DFT results

We ran LC-ωPBE-D3(BJ)/SMD//B3LYP-D4 on the cleavage of the Si–H bond in the Si(GeH3)(SiH3)(OH)–H cluster model of SiGe by HF2⁻ in aqueous solution (plus 3 explicit H2O, etchant conc. 1 M, proceeding associatively) (remark: this method missed its lab check; the change with temperature is unreliable) and found that its log10 of the reaction rate per bond in 1/s from the Eyring equation at 80 °C with 1 M etchant is 2.4.
We ran LC-ωPBE-D3(BJ)/SMD//B3LYP-D4 on the aqueous oxidation of the Si-Si bond of SiH2(OH)-SiH2F (a cluster model of silicon) by HO2⁻ (3 further explicit waters, etchant at 1 mol/L, multistep oxidation) (remark: this method missed its lab check; the change with temperature is unreliable) and found that its log10 of the reaction rate per bond in 1/s from the Eyring equation at 80 °C with 1 M etchant is 6.3.
We ran LC-ωPBE-D3(BJ)/SMD//B3LYP-D4 on water attack facilitated by H3PO4(aq) on the SiN_x model cluster Si(NH2)2F-NH2 with rupture of the Si–N bond (plus 3 explicit H2O, etchant conc. 1 M, proceeding associatively) (remark: this method missed its lab check; the change with temperature is unreliable; ωB97M-V's Si-N barriers are far below those from measured etch rates) and found that its log10 of the reaction rate per bond in 1/s from the Eyring equation at 80 °C with 1 M etchant is -2.6 and its log10 of the reaction rate per bond in 1/s from the Eyring equation at 160 °C with 1 M etchant is 0.2.
When the water-induced splitting of the Si–N linkage of Si(NHSiH3)(NH2)2-NH2 (a molecular model of silicon nitride) in aqueous media (associative pathway in pure water, 3 extra explicit H2O) is calculated with r2SCAN-D4/SMD//B3LYP-D4 (remark: this method missed its lab check; the change with temperature is unreliable; ωB97M-V's Si-N barriers are far below those from measured etch rates), the common logarithm of the transition-state theory (TST) rate per bond per second in pure water at 80 °C is 1.7 and the common logarithm of the transition-state theory (TST) rate per bond per second in pure water at 160 °C is 2.2.
When the Ge–H bond-breaking reaction of SiGe with HF in aqueous media (cluster model: Ge(SiH3)F2–H) (plus 3 explicit H2O, etchant conc. 1 M, proceeding associatively) is calculated with LC-ωPBE-D3(BJ)/SMD//B3LYP-D4 (remark: this method missed its lab check; the change with temperature is unreliable; ωB97M-V's barriers for Ge and SiGe are far above those from measured etch rates), the log10 of the reaction rate per bond in 1/s from the Eyring equation at 80 °C with 1 M etchant is -7.2.
We ran PBE0-D3(BJ)/SMD//B3LYP-D4 on the aqueous cleavage of the Si-C bond of Si(OH)3-CH2Cl (a cluster model of a low-k film, as made or after a plasma) by F⁻ (plus 3 explicit H2O, etchant conc. 1 M, proceeding associatively) (remark: this method missed its lab check; the change with temperature is unreliable) and found that its log10 of the reaction rate per bond in 1/s from the Eyring equation at 80 °C with 1 M etchant is -7.4.
When Si–N bond rupture upon H3PO4 attack on the silicon nitride model compound Si(NH2)2F-N(SiH3)2 in aqueous media (plus 3 explicit H2O, etchant conc. 1 M, proceeding associatively) is calculated with LC-ωPBE-D3(BJ)/SMD//B3LYP-D4 (remark: this method missed its lab check; the change with temperature is unreliable; probably overstates the barrier, as another protonated group would leave first; ωB97M-V's Si-N barriers are far below those from measured etch rates), the log10 of the reaction rate per bond in 1/s from the Eyring equation at 80 °C with 1 M etchant is 6.4 and the log10 of the reaction rate per bond in 1/s from the Eyring equation at 160 °C with 1 M etchant is 7.0.
We ran ωB97M-V/C-PCM//B3LYP-D4 on aqueous-phase scission of the titanium–oxygen bond in Ti(OH)3-OTi(OH)3 (a molecular model for TiO2) by HF (3 added explicit waters, c(etchant) = 1 mol/L, via initial addition of the new group to the metal) (remark: this method missed its lab check; the change with temperature is unreliable; the metal has fewer neighbors than in many solids, so may react far more easily than its film; the metal may hold too few waters; ωB97M-V's barriers on metals are below measured ones; forms with a further bridge, which can be much lower, were left out) and found that its log10 of the reaction rate per bond in 1/s from the Eyring equation at 80 °C with 1 M etchant is 3.9.
When the Si-N cleavage reaction in silicon nitride wet etching by aqueous OH⁻ (model cluster Si(NHSiH3)F2-NHSiH3) (plus 3 explicit H2O, etchant conc. 1 M, proceeding associatively) is calculated with ωB97M-V/C-PCM//B3LYP-D4 (remark: this method missed its lab check; the change with temperature is unreliable; ωB97M-V's Si-N barriers are far below those from measured etch rates), the log10 of the reaction rate per bond in 1/s from the Eyring equation at 80 °C with 1 M etchant is 4.8.
We ran ωB97M-V/C-PCM//B3LYP-D4 on the aqueous cleavage of the Ge-Ge bond of GeH(GeH3)(SiH3)-GeH3 (a cluster model of SiGe) by F⁻ (3 further explicit waters, etchant at 1 mol/L, direct path with no adduct) (remark: this method missed its lab check; the change with temperature is unreliable; ωB97M-V's barriers for Ge and SiGe are far above those from measured etch rates) and found that its log10 of the reaction rate per bond in 1/s from the Eyring equation at 80 °C with 1 M etchant is -12.2.
We ran ωB97M-V/C-PCM//B3LYP-D4 on the aqueous oxidation of the Si-H bond of Si-H on the dimer of a nine-atom cage cut from Si(100) and capped with H (a cluster model of silicon) by HO2⁻ (3 further explicit waters, etchant at 1 mol/L, multistep oxidation) (remark: this method missed its lab check; the change with temperature is unreliable; probably too high, as this functional overestimates saddles with a long O-O bond) and found that its log10 of the reaction rate per bond in 1/s from the Eyring equation at 80 °C with 1 M etchant is -1.2.
We ran PBE0-D3(BJ)/SMD//B3LYP-D4 on the joint attack of HF and H3O⁺ in water that cleaves the Ge–O bond of GeF3-OSiH3 (a molecular model of SiGe oxide) (associative mechanism, 3 additional explicit waters, preformed etchant complex at 1 mol/L) (remark: this method missed its lab check; the change with temperature is unreliable; rough, as its top isn't a saddle) and found that its base-10 logarithm of the per-bond Eyring rate in s⁻¹ at 80 °C and a pre-associated etchant concentration of 1 mol L⁻¹ is 5.5.
When SiF3–CH3 + HF·H3O⁺ (aqueous Si–C cleavage, low-k OSG cluster model) (associative mechanism, 3 additional explicit waters, preformed etchant complex at 1 mol/L) is calculated with ωB97M-V/C-PCM//B3LYP-D4 (remark: this method missed its lab check; the change with temperature is unreliable), the base-10 logarithm of the per-bond Eyring rate in s⁻¹ at 80 °C and a pre-associated etchant concentration of 1 mol L⁻¹ is -13.1.
We ran ωB97M-V/C-PCM//B3LYP-D4 on aqueous-phase scission of the silicon–oxygen bond in Si(OH)2F-OSiH3 (a molecular model for SiO2) by H2O2 (whose oxygen–oxygen bond stays intact) (plus 3 explicit H2O, etchant conc. 1 M, proceeding associatively) (remark: this method missed its lab check; the change with temperature is unreliable) and found that its log10 of the reaction rate per bond in 1/s from the Eyring equation at 80 °C with 1 M etchant is -0.8.
We ran ωB97M-V/C-PCM//B3LYP-D4 on the aqueous cleavage of the Si-O bond of Si(CH2SiH3)(OH)2-OSiH3 (a cluster model of a low-k film or a silane's monolayer) by HF2⁻ (plus 3 explicit H2O, etchant conc. 1 M, proceeding associatively) (remark: this method missed its lab check; the change with temperature is unreliable; a lower path may exist) and found that its log10 of the reaction rate per bond in 1/s from the Eyring equation at 80 °C with 1 M etchant is -1.7.
We ran PBE0-D3(BJ)/SMD//B3LYP-D4 on the aqueous cleavage of the Si-H bond of Si(SiH3)(CH3)(OH)-H (a cluster model of silicon with carbon) by HF2⁻ (plus 3 explicit H2O, etchant conc. 1 M, proceeding associatively) (remark: this method missed its lab check; the change with temperature is unreliable) and found that its log10 of the reaction rate per bond in 1/s from the Eyring equation at 80 °C with 1 M etchant is 2.1.